r2SCAN on HSE06 geometries predicts that a vacancy on the In sublattice in bixbyite indium sesquioxide (charge -2, spin 1/2, on the In site with 6 O at a mean 2.19 Å, about C1 symmetry, nucleus: In with 6 O at 2.11 to 2.24 Å, 2.23 Å from the atom with the most spin) (remark: this charge is never the stable one) has a CQ(¹¹⁵In) of 142 MHz and a Voronoi atomic spin population ρ of -0.006 electrons.